Within r2SCAN+U, Cs3NiO2(O2) [P-1] is found to have a compression modulus of 21 GPa. The (2 1 1) face of Ag3Se4V [#215] was studied in r2SCAN (remark: may be polar), where its surface energy σ equals 0.41 J m⁻². RhIrSb2Se2 [P21] was studied in r2SCAN, where its compression modulus equals 132 GPa. The (1 0 0) face of BiSbSr4Te [#24] was studied in r2SCAN+rVV10, where its surface energy σ equals 0.65 J m⁻². Within PBEsol, anti-rutile dititanium nitride is found to have a modulus of elasticity in shear of 128 GPa and a Young's modulus (Y) of 321 GPa. Within a fit to the RPA's screening (on r2SCAN's bands), Be3S2Te [#36] is found to have an inverse range of the dielectric screening of 1.29 Å⁻¹. Cl2CsTl [#225] (temperature: 600, bands: hse06, doping: 21) was studied in Boltzmann transport at a constant relaxation time (r2SCAN's bands fitted to HSE06's, with spin-orbit coupling), where its Seebeck coefficient at 600 K and a hole concentration of 10²¹ cm⁻³ in the constant relaxation time approximation equals 207 μV/K, its inertial (conductivity) effective mass at 10²¹ holes/cm³ and 600 K equals 3.26 mₑ, its hole complexity factor at 600 K and p = 10²¹ cm⁻³ equals 1.9, its (S²σ)_max for hole doping (CRTA, τ = 10 fs, T = 600 K) equals 36.8 μW/(cm K²), its doping-optimized p-type power factor along the most favorable axis at 600 K for a 10 fs scattering time equals 36.8 μW/(cm K²) and its p-type power factor anisotropy at 600 K (best-axis peak over worst-axis value at the same doping) equals 1.0. Within r2SCAN, Al3Os5 [#123] is found to have a total magnetic moment per atom of 0.00 μB/atom. Within r2SCAN, Co8Fe4GaMn3 [#221] is found to have a crystal density of 8.40 g/cc, a ΔE vs. competing phases of 20 meV/atom, a cohesive energy E_c of 4.52 eV atom⁻¹ and an electronic DOS g(E_F) of 0.35 per eV per atom. manganese(II) sulfide (MnS) [#194] was studied in HSE06, where its calculated energy gap equals 2.29 eV. Within r2SCAN, Al3Ga3O8 [#8] is found to have a volume of 10.9 Å3/atom. Within Boltzmann equation in PET-MAD, on a structure that the potential relaxed and DFT didn't, AlBiHfO5 [#2] (temperature: 300) is found to have a Tr(κ_L)/3 at 300 K (BTE, ML interatomic potential) of 2.82 W/(m K), a phonon thermal conductivity in the direction of highest conductivity at 300 K from Boltzmann transport calculations with an ML potential of 3.34 W/(m K), a min. principal κ_L (300 K, BTE, MLIP) of 2.42 W/(m K), a lattice thermal conductivity anisotropy ratio κ_max/κ_min at 300 K (BTE, machine-learned potential) of 1.38, a Tr(κ_L)/3 of the isotope-pure crystal at 300 K from the phonon Boltzmann equation with an ML interatomic potential of 2.82 W/(m K) and a mean frequency-normalised phonon linewidth at 300 K from MLIP-based Boltzmann transport of 2.90 %.